Simulation summary

| formula | space group | case | functional | remark | result | expt. |
|---|---|---|---|---|---|---|
| Cu6Hg3As4S12 | R3 | P substituting for S (site 4 of 4), 1 in 12 | r2SCAN meta-GGA | doubtful: it includes the strain energy of another functional's geometry | energy of substitution 0.85 eV | - |
| body-centered cubic niobium (110) surface | - | 11.7-Å-thick slab | DFT (PBE) | - | surface energy per unit area 2.08 J/m2 | Nb (Im-3m): mean surface energy = 2.1 J/m² (high temperature, near melting point) |
| alpha-quartz SiO2 | P3221 | - | HSE06@PBE | - | theoretical band gap 7.69 eV | band gap = 9.0 eV (quartz, approximate) |
| monoclinic Al3As2P | Cc | - | optB88-vdW | doubtful | effective mass of electrons 0.32 m₀ | - |
| rhombohedral Ga3InSb4 (11-20) surface | R3m | 11.2-Å-thick slab | DFT (PBE) | - | electron affinity χ 4.06 eV | - |
| tetragonal AlI2Pd5 | I4/mmm | 2D form, 2 monolayers | PBE+D3(BJ) | - | work function Φ 4.42 eV | - |
| tetragonal NbO4V (100) surface | P-42_1m | 4.7-Å-thick slab | RPBE | doubtful: it includes the strain energy of another functional's geometry | surface energy per unit area 0.68 J/m2 | - |
| orthorhombic Al3CoRhRu (010) surface | Amm2 | 8.3-Å-thick slab | DFT (PBE) | doubtful: it includes the strain energy of another functional's geometry | surface energy per unit area 2.35 J/m2 | - |
| FeBiI | Pmn21 | (100) surface, 5.6 Å film | DFT (PBEsol) | - | largest local magnetic moment (spin contribution) 2.184 Bohr magnetons | - |
| greenockite (cadmium sulfide) | - | (11-20) slab, 6.2-Å-thick slab | DFT (PBEsol) | - | electron affinity χ 4.05 eV | CdS (P63mc): electron affinity = 4.5 eV (n-type) |
| monoclinic AlGaSe3 (010) surface | Cm | 5.7-Å-thick slab | HSE06@PBE | - | electron affinity χ 4.13 eV | - |
| trigonal Al2BInP4 (11-20) surface | P3m1 | 5.6-Å-thick slab | DFT-LDA | - | ionization energy 5.20 eV | - |
| SnSi2 | I41/amd | (101) surface, 12.0 Å film, hydrogen-capped | DFT (PBEsol) | - | theoretical lowest direct band-gap energy E_dir 0.571 eV | - |
| rhombohedral CSc2Se (11-20) surface | R3m | 5.7-Å-thick slab | DFT (PBE) | - | surface energy per unit area 0.76 J/m2 | - |
| Ruddlesden-Popper Ba2SnO4 | I4/mmm | (001) surface, 19.9 Å film | vdW-DF-cx | - | electron affinity χ 1.20 eV | - |
| orthorhombic Si4TaTi | F222 | - | DFT (PBE) | - | heat of formation -0.52 eV atom⁻¹ | - |
| FeNi | - | thin (110)-oriented layer, roughly 9 Å in thickness, a {100} face of the cubic parent, outermost iron substituted with manganese | DFT (PBE) | - | theoretical band gap 0.00 eV | - |
| tetragonal AsCuSiZr (100) surface | P4/nmm | 9.1-Å-thick slab | RPBE | doubtful: it includes the strain energy of another functional's geometry | surface energy per unit area 1.40 J/m2 | - |
| monoclinic CdMg6O8Zn | P2/m | neutral hydrogen interstitial (H_i), supercell of 32 atoms | DFT (PBEsol) | doubtful | total spin magnetic moment of the cell 0.124 Bohr magnetons; largest local magnetic moment (spin contribution) 0.024 Bohr magnetons | - |
| 21R-SiC | R3m | Al substituting for Si (site 5 of 7), 14.3% Al | GFN1-xTB (tight binding) | - | theoretical width of the largest electronic gap close to E_F 1.529 eV; theoretical energy separation between the highest filled and lowest empty states 0.000 eV | undoped SiC (21R, R3m): band gap = 2.86 eV (4.2 K, indirect, exciton gap (exciton binding energy not added)) |
| SnSi3 | P-3m1 | neutral Sn vacancy, 32-atom cell, Sn-rich | DFT (PBEsol) | - | energy of formation 1.54 eV | - |
| tetragonal CoFe4 | I4/m | neutral oxygen interstitial (O_i), 25-atom host supercell, Co-rich regime | r2SCAN meta-GGA | doubtful: it includes the strain energy of another functional's geometry | energy of formation -0.50 eV | - |
| orthorhombic CdMgO4Zn2 (010) surface | Amm2 | 8.0-Å-thick slab | PW91 | - | theoretical band gap 0.00 eV | - |
| tungsten diselenide | - | 2D form | SCAN | - | electron affinity χ 3.62 eV | - |